[HSEsol] SnZn2S4 (P-42m): onset of strong absorption (10 per μm) = 3.513 eV, reflectance at 589 nm = 18.84 %, refractive index at 589 nm = 2.534, extinction coefficient at 589 nm = 0.000, refractive index at 193 nm = 3.002, extinction coefficient at 193 nm = 1.847
[SCAN+rVV10] AuAgLa6O12 (C2/m): onset of strong absorption (10 per μm) = 2.622 eV, reflectance at 589 nm = 18.88 %, refractive index at 589 nm = 2.519, extinction coefficient at 589 nm = 0.195, refractive index at 193 nm = 2.403, extinction coefficient at 193 nm = 1.030
[HSE06] BaAl2O4 (P21/m): onset of strong absorption (10 per μm) = 6.473 eV, reflectance at 589 nm = 7.867 %, refractive index at 589 nm = 1.780, extinction coefficient at 589 nm = 0.000, refractive index at 193 nm = 2.096, extinction coefficient at 193 nm = 0.132; vs measured: BaAl2O4 (P63): refractive index = 1.683 (at 589 nm)
[HSE06] Mg4CdO5 (I-4): onset of strong absorption (10 per μm) = 4.346 eV, reflectance at 589 nm = 7.326 %, refractive index at 589 nm = 1.742, extinction coefficient at 589 nm = 0.000, refractive index at 193 nm = 1.826, extinction coefficient at 193 nm = 0.477
[PBEsol] Pb3Mg2Se3Te2 (Imm2): onset of strong absorption (10 per μm) = 1.462 eV, reflectance at 589 nm = 55.93 %, refractive index at 589 nm = 5.791, extinction coefficient at 589 nm = 2.538, refractive index at 193 nm = 1.356, extinction coefficient at 193 nm = 2.120
[r2SCAN] CuMgSrF8 (Cm): onset of strong absorption (10 per μm) = 0.887 eV, reflectance at 589 nm = 15.94 %, refractive index at 589 nm = 1.902, extinction coefficient at 589 nm = 0.793, refractive index at 193 nm = 1.201, extinction coefficient at 193 nm = 0.012
[r²SCAN+D3(BJ)] Be4Si4SbNAs6 (P1): onset of strong absorption (10 per μm) = 2.663 eV, reflectance at 589 nm = 32.63 %, refractive index at 589 nm = 3.651, extinction coefficient at 589 nm = 0.213, refractive index at 193 nm = 1.767, extinction coefficient at 193 nm = 2.746
[OFR2] Ag2CdGeS4 (Pmn21): onset of strong absorption (10 per μm) = 2.459 eV, reflectance at 589 nm = 24.08 %, refractive index at 589 nm = 2.894, extinction coefficient at 589 nm = 0.288, refractive index at 193 nm = 2.223, extinction coefficient at 193 nm = 1.576
[SCAN0] Cu2BeGeS4 (C2): onset of strong absorption (10 per μm) = 3.642 eV, reflectance at 589 nm = 20.03 %, refractive index at 589 nm = 2.620, extinction coefficient at 589 nm = 0.000, refractive index at 193 nm = 2.652, extinction coefficient at 193 nm = 1.104
[r²SCANh] Al4InSb5 (Imm2): onset of strong absorption (10 per μm) = 2.659 eV, reflectance at 589 nm = 33.30 %, refractive index at 589 nm = 3.729, extinction coefficient at 589 nm = 0.030, refractive index at 193 nm = 0.985, extinction coefficient at 193 nm = 2.544
[PBEsol] Ba3SiS2O3 (R3m): onset of strong absorption (10 per μm) = 3.365 eV, reflectance at 589 nm = 15.00 %, refractive index at 589 nm = 2.264, extinction coefficient at 589 nm = 0.000, refractive index at 193 nm = 2.389, extinction coefficient at 193 nm = 1.355
[TASK] AgH4WNS4 (I-4), substitutional As on the N site, sublattice concentration 1/4: onset of strong absorption (10 per μm) = 2.481 eV, reflectance at 589 nm = 21.49 %, refractive index at 589 nm = 2.729, extinction coefficient at 589 nm = 0.000, refractive index at 193 nm = 1.940, extinction coefficient at 193 nm = 1.224